First-principles data

Formula  Space group  Case  Functional  Result
Zn2Cu3La  P6/mmm, #191  -  r²SCAN  E_f -0.2 eV/atom
PtTa  Cmcm, #63  (010) facet  GGA-PBE  γ_surf 1.9 J/m2